First-principles data

compound, space group, theory, ΔE_mix vs. C2 HgGa2Se2Te2 and C2 HgAl2Se2Te2 [meV atom⁻¹]
HgAlGaSe2Te2, C2, PBEsol, 2.220
Hg2AlGa3Se4Te4, C2, HSE06, 0.778